First-principles data

compound & symmetry & case & method & conduction-band effective mass [m0] \\
\hline
SrCP2 & R-3m & - & DFT (r2SCAN) & 0.31 \\
α-dilithium oxide & - & +2% biaxial strain in the (001) plane & DFT-LDA & 0.50 \\